MACE-MPA-0 (machine-learned potential) gives Y$_{4}$Ga$_{2}$Sn$_{3}$Ge [Cm] an energy of formation of -0.64 eV/atom.
HSE predicts that sodium oxide [P$\bar{3}$m1] has a calculated band gap of 1.63 eV.
r²SCAN predicts that a neutral Ga vacancy (12-fold site) in AgGa6 [P4/mmm] (28-atom cell) has a mean outward shift of the defect site's first shell of neighbours of -0.089 Å and a largest shift of a host atom of 0.103 Å.
HSE gives Co$_{2}$Pt$_{3}$ [Fmmm] a net moment of 1.08 μB/atom.
HSE gives Sr3LiPd3 [Cmcm] an energy of formation of -0.63 eV/atom.
PET-MAD-S 1.6 (machine-learned potential) predicts that a (100)-oriented TiVAs surface [P4/nmm] (10.6 Å film) has a surface energy of 2.20 J/m2.
HSE gives CrW$_{5}$Pt$_{2}$ [P$\bar{4}$m2] a density of states within about 0.4 eV of the Fermi level of 0.544 states/eV per atom, a spin polarisation near the Fermi level of -8.67 % and a largest spin moment on one atom of 2.702 μB.
HSE12s gives a (110)-oriented CoPtCuAl$_{5}$ surface [P4mm] (6.0 Å film) a net moment of 0.19 μB/atom.
PBEsol+SOC predicts that the (101) surface of CoNi5 [P4/mmm] (4.8 Å film) has a net moment of 0.91 μB/atom.
BEEF-vdW gives TaNbCo$_{4}$Ga$_{2}$ [P4/mmm] a density of states within about 0.4 eV of the Fermi level of 0.418 states/eV per atom, a spin polarisation near the Fermi level of 24.22 % and a largest spin moment on one atom of 1.007 μB.
HISS+SOC predicts that a (10-10) film of Sc$_{3}$Ru$_{2}$NiSn$_{3}$ (about 13 Å thick (on the ordered crystal's own axes)) has a work function of 4.02 eV.
HSE predicts that a (11$\bar{2}$0)-oriented InNiO$_{3}$ surface [R3c] (5.2 Å film) has a net moment of 0.20 μB/atom.
HSE predicts that a (100) film of SrMg$_{2}$PtGa (about 9 Å thick, with Si for the outermost Ga) has a calculated band gap of 0.00 eV.
GGA-PBEsol gives VMo$_{3}$ [Fm$\bar{3}$m] a volume of 14.7 Å³/atom.
mBEEF predicts that a Sn substitutional on Al in uranium trialuminide [Pm$\bar{3}$m] (1 in 24) (remark: not the ground state) has a density of states within about 0.4 eV of the Fermi level of 1.425 states/eV per atom, a spin polarisation near the Fermi level of 59.58 % and a largest spin moment on one atom of 2.119 μB.
r²SCAN+D3(BJ) predicts that Be substituting for Se in beta-InSe [P63/mmc] (1 in 16) (remark: doubtful) has a substitution energy of 4.37 eV.
r²SCAN gives neutral I on the Br site in a sheet of AcFBrI (36-atom cell) (remark: doubtful) an ionization energy of 7.01 eV.
HSE gives a neutral Ge vacancy defect in IrGeP [Pmn2$_{1}$] (24-atom cell, from the pure elements) (remark: doubtful: it includes the strain energy of another functional's geometry) a defect formation energy of 3.06 eV.
r²SCAN+D3(BJ)-ATM gives Li2HfCl6 [R-3] a hole mass (harmonic mean over directions) of 1.580 m_e.
HSE gives a neutral Ti-on-Rh antisite in TiRh2Si [I4/mmm] (32-atom cell) a density of states within about 0.4 eV of the Fermi level of 0.234 states/eV per atom.
r²SCAN gives a W substitutional on Zr (site 2 of 3) in ordered Hf$_{0.625}$Zr$_{0.375}$C [P3m1] (1 in 9) a lattice constant a of 3.311 Å, a lattice constant c of 21.11 Å, a mean distance from the doped site to its 6 nearest neighbours of 2.236 Å and a change in volume per atom of -1.087 %.
r²SCANh predicts that Te substituting for Cl (site 2 of 2) in Ag4Cl3Br [I-42m] (1 in 12) has a calculated widest gap near the Fermi level of 1.389 eV, a calculated gap between filled and empty levels of 0.000 eV and a largest spin moment on one atom of 0.319 μB.
r²SCAN+SOC gives neutral Sb on the Ta site in Ti$_{2}$TaSb [P4$_{2}$/mmc] (32-atom cell, from the pure elements) (remark: doubtful: it includes the strain energy of another functional's geometry) a defect formation energy of 0.28 eV.
HSE predicts that a (110)-oriented YAl surface [Pm$\bar{3}$m] (5.0 Å film) (remark: doubtful) has a work function of 3.14 eV.
r²SCAN predicts that a Ga substitutional on B in Hf$_{2}$Ru$_{6}$B [Fm$\bar{3}$m] (1 in 4) has a substitution energy of 3.06 eV.
DFT-LDA predicts that the (100) surface of ε-Ag3Sn [Pmmn] (4.8 Å film) (remark: doubtful) has a work function of 4.80 eV.
HSE predicts that a neutral Ga-on-As antisite (site 3 of 4) in InGa5P2As4 [Pmm2] (24-atom cell, from the pure elements) (remark: doubtful: it includes the strain energy of another functional's geometry) has a defect formation energy of 2.07 eV.
r²SCAN gives a neutral Si vacancy defect (next to 1 Si and 3 Sn) in Sn$_{5}$Ge$_{3}$Si$_{4}$ [P1] (24-atom cell, from the pure elements) (remark: doubtful) a defect formation energy of 1.64 eV.
DFT-LDA predicts that the (010) surface of Sc2S2Te [Immm] (7.6 Å film) has an electron affinity of 4.56 eV.
r²SCAN gives I substituting for Te in a sheet of Ga2S2Te (1 in 12) a work function of 5.46 eV.
r²SCAN gives BaIrSbO$_{6}$ [P312] a lattice constant a of 5.304 Å, a lattice constant c of 5.760 Å, a density of 6.476 g/cm³, a mean distance to the nearest neighbour of 2.054 Å and a shortest distance between two atoms of 1.969 Å.
GGA-PBEsol predicts that an As substitutional on Co in Co$_{3}$Si [P6$_{3}$/mmc] (1 in 18) has a substitution energy of 0.64 eV.